## wurtz-kesterite copper zinc silicon sulfide(010) slab
band alignment (HSE06, as a correction to r2SCAN+rVV10) results
margin for making hydrogen at pH 7 by HSE06: 1.06 eV
margin for making oxygen at pH 7 by HSE06: 0.83 eV
limiting margin for splitting neutral water by HSE06 at the most stable face: 0.83 eV

## pyroxene-type BiGaO₃(010) slab
band alignment (HSE06, as a correction to r2SCAN+rVV10) results
remark: about 1.9 eV less on a face of like energy
margin for making hydrogen at pH 7 by HSE06: 1.83 eV

## Hg₄BeSe₅(100) slab (space group I-4)
band alignment (HSE06, as a correction to r2SCAN+rVV10) results
margin for making hydrogen at pH 7 by HSE06: -0.93 eV
margin for making oxygen at pH 7 by HSE06: 0.32 eV
limiting margin for splitting neutral water by HSE06 at the most stable face: -0.93 eV

## Cs3BP2 (space group C2/c), (11-1) surface
band alignment (HSE06, as a correction to r2SCAN+rVV10) results
remark: about 0.7 eV more on a face of like energy
margin for making hydrogen at pH 7 by HSE06: 3.48 eV

## Ag₂ZnSiTeS₃(110) slab (space group Cm)
band alignment (HSE06, as a correction to r2SCAN+rVV10) results
remark: from the mean of two faces 0.7 eV apart; about 0.6 eV less on a face of like energy
margin for making hydrogen at pH 7 by HSE06: 0.01 eV
limiting margin for splitting neutral water by HSE06 at the most stable face: 0.01 eV

## CsNdCdTe3 (space group Cmcm), (010) surface
band alignment (HSE06, as a correction to r2SCAN+rVV10) results
margin for making hydrogen at pH 7 by HSE06: 2.78 eV
margin for making oxygen at pH 7 by HSE06: -2.02 eV
limiting margin for splitting neutral water by HSE06 at the most stable face: -2.02 eV

## Sr₅Nb₄O₁₅(0001) slab (space group P-3c1)
band alignment (HSE06, as a correction to r2SCAN+rVV10) results
margin for making hydrogen at pH 7 by HSE06: 2.03 eV
margin for making oxygen at pH 7 by HSE06: 1.13 eV
limiting margin for splitting neutral water by HSE06 at the most stable face: 1.13 eV